InGaSiSe2 (#156), temperature: 300 by r2SCAN+rVV10 → κL along c at 300 K (r2SCAN-BTE) 0.75 W/(m·K)
GeRuO4 (#65) by DFT-LDA → shear modulus 120 GPa, Young's modulus (Y) 312 GPa
Ba3N (P63/mcm), (10-10) surface by r2SCAN+rVV10 → specific surface energy 0.3 J m-2
Hf3Ta7C6 (R-3m) by DFT (r2SCAN) → bulk modulus K 254 GPa
Rb4NaLu3Ta2O12 (P21212) by r2SCANh → formation energy -2.9 eV per atom
high-pressure delta-divanadium pentoxide, gap: HSE06, wavelength: 248, thickness: 500 by r2SCAN+U with independent particles and HSE06's gap → spread in the absorption edge across light polarizations 0.34 eV, absorption coefficient at 248 nm 95.08 per μm, maximum theoretical power conversion efficiency (PCE) of a solar absorber layer 500 nm thick 5.6 %, IPA optical dielectric constant 7.39, reciprocal dispersive power 7.7 [experiment: V2O5 (Pmmn): electronic permittivity = 4]
Bi2In2Ga3SnO11 (#156) by r2SCAN, for the best-conducting or the mean polarisation → photon energy at which the imaginary part of the interband dielectric function reaches 1 (highest-conductivity polarization or polarization average) 0.47 eV, ħω_p of the lowest plasmon (most conductive polarisation or polarisation average) 1.64 eV
osmium silicide Os4Si3 (#62) by DFT (PBEsol) → shear modulus 129 GPa, Young's modulus (Y) 339 GPa
Cs3NiO3 (P21/c) by r2SCAN+U → proportion of the positive part of the thermal expansion coefficient α at 300 K cancelled by phonons with Grüneisen parameter γ < 0, from r2SCAN with a Hubbard U correction 1 %
Be2BAsSe2 (#36) by hybrid DFT (HSE06) → formation energy -0.5 eV per atom
zinc molybdenum oxide ZnMo2O4 (#227), (211)-oriented surface by r2SCAN+U (remark: may be polar) → specific surface energy 1.8 J m-2
potassium indium phosphide K6InP2 (#140) by r2SCAN+rVV10, for the best-conducting or the mean polarisation (remark: above a zero of ε1 at 1.14 eV that is too damped to count) → ħω_p of the lowest plasmon (most conductive polarisation or polarisation average) 6.35 eV
Ag2CdGeTe4 (#82) by HSE06+D3 → net magnetization 0.0 Bohr magnetons per atom
AgPd2Al5O10H2 (#166) by DFT (r2SCAN) → atomic volume 9 A^3/atom
Mg4Si6O6N6Te (#215) by hybrid DFT (HSE06) → computed Eg^dir 4.49 eV
GdAu3O6 (I41/a) by hybrid DFT (HSE06) → computed electronic band gap Eg with SOC included 2.85 eV
Ba3Ti3O6(BO3)2 (#189) by DFT (r2SCAN) → ρ_calc 4.99 g cm⁻³, E_hull (compound itself excluded from the hull) 14 meV atom⁻¹, crystal binding energy relative to isolated atoms 6.55 eV per atom
BaGa2Al2Se7 (Pmn21), temperature: 300 by DFT (r2SCAN) → κL along the highest-κ direction at 300 K (r2SCAN, BTE) 0.95 W/(m·K), directionally averaged lattice thermal conductivity κl at 300 K for a monoisotopic composition (Peierls–Boltzmann equation, r2SCAN) 0.79 W/(m·K), four-phonon scattering fraction for heat-carrying modes at 300 K from the Boltzmann transport equation with r2SCAN 15.0 %, cutoff MFP giving half of the total lattice thermal conductivity at 300 K by the BTE with the r2SCAN meta-GGA 9.0 nm, lattice thermal conductivity along the a axis at 300 K from the Boltzmann transport equation with r2SCAN 0.55 W/(m·K), b-axis lattice thermal conductivity at 300 K from the Boltzmann transport equation with r2SCAN 0.83 W/(m·K)
neodymium zirconium oxide Nd2Zr3O9 (#2) by DFT (r2SCAN) → total (electronic + ionic) dielectric constant 32
Ti2GeSi3(001) surface (#20) by DFT (r2SCAN) → specific surface energy 1.9 J m-2
Zn2GaAl (R-3m) by r2SCAN+rVV10 → intraband plasma frequency for b-axis polarisation 9.35 eV, ωp,c 10.06 eV, largest principal value of the plasma frequency tensor 10.06 eV
Li3La2BiTe2O12 (#98) by DFT (r2SCAN) → computed energy band gap 3.7 eV
zinc tantalum niobium oxide ZnTaNbO6 (#18) by HSE06, of the electrons alone, at long wavelengths → n_max − n_min 0.103, refraction index 2.118
copper gold niobium telluride CuAu2NbTe4 (#111) by DFT (r2SCAN) → net magnetization 0.0 Bohr magnetons per atom